{"formula": "Mo3ReS4Se4", "sg": "P3m1, No. 156", "case": "-2.25% biaxial strain in the (0001) plane", "xc": "PBE+D3(BJ)", "total magnetic moment per atom [Bohr magnetons per atom]": 0.00}
{"formula": "La11Fe4In9", "sg": "Cmmm, No. 65", "xc": "PBE", "total magnetic moment per atom [Bohr magnetons per atom]": 0.24}